DFT results

[GGA-PBEsol] GdPdBi, thin (110)-oriented layer, ca. 12 Å thick, outermost gadolinium exchanged for lanthanum: average nearest-neighbor distance ⟨d_NN⟩ = 2.828 angstrom, thickness t measured between outermost atomic centres = 9.706 angstrom, minimum distance d_min from a substitution site to any atom in the rest of the slab = 2.900 angstrom
[OFR2] CaLaPdCu in F-43m, Lu substituting for La, 1 in 8 (remark: doubtful: it includes the strain energy of another functional's geometry): substitution energy E_sub = -0.02 eV
[MACE-MPA-0 (machine-learned potential)] HfZr2S2Te3Se in Cm (remark: doubtful: it includes the strain energy of another functional's geometry): mixing enthalpy with respect to Cm HfZr2S2Se4 and Cm HfZr2S2Te4 = -0.026 meV/atom
[r²SCAN] NbPtAu(001) surface in Cmcm, 6.9 Å slab: surface formation energy = 1.97 J m⁻²
[optPBE-vdW] MnAlSi(110) surface in I4mm, 10.6 Å slab: surface formation energy = 1.83 J m⁻²
[r²SCAN] Hf6TiC7 in R-3m, Vac(Hf)[0] (site 3 of 3), cell size N_atoms = 42: avg. 1NN radial relaxation around the defect (+ outward, − inward) = 0.119 angstrom, max. displacement of host atoms = 0.121 angstrom
[HSEsol] Na2AgCl3(001) surface in Immm, 11.7 Å slab: calculated minimum vertical band gap = 4.020 eV
[GGA-PBEsol] Zn2SiSe4 in I-42d: formation energy per atom = -0.44 eV per atom
[PET-MAD-S 1.6 (machine-learned potential)] RuSbP in Pmn21, Vac(Ru)[0], 24-atom supercell, elemental reference states: formation enthalpy = 3.15 eV
[HSE] Cd3Zn2SeTe4(010) surface in Imm2, 4.4 Å slab: average nearest-neighbor distance ⟨d_NN⟩ = 2.621 angstrom, film thickness (nucleus to nucleus) = 2.988 angstrom, minimum interatomic distance = 2.511 angstrom
[TASK] Co3CdN in Pm-3m, O(N), O doping level: 12.5%: density of states within about 0.4 eV of the Fermi energy = 0.745 states/eV per atom, spin polarisation near the Fermi level = -77.10 %, total spin moment m_s of the cell = 30.87 μ_B, maximum local spin moment = 1.453 μ_B
[r²SCAN] La8CuSn2(010) surface in P-1, 12.9 Å slab: surface formation energy = 0.90 J m⁻²
[r²SCAN] Ba2Sr2O3 in Cmm2 (remark: doubtful): electron effective mass m* = 0.35 m0
[r2SCAN+D3(BJ)-ATM] In8Te3Se4S in P3m1, P(Se) (site 3 of 4), sublattice concentration 1/12 (remark: doubtful: it includes the strain energy of another functional's geometry): substitution energy E_sub = 1.77 eV
[GGA-PBEsol] Ag3Te(100) surface in I4/mmm, 8.5 Å slab: surface formation energy = 0.64 J m⁻²
[r2SCAN+D3(BJ)-ATM] Pt2AuGa2(100) surface in P4/mbm, 3.7 Å slab (remark: doubtful): E_vac − E_F = 4.83 eV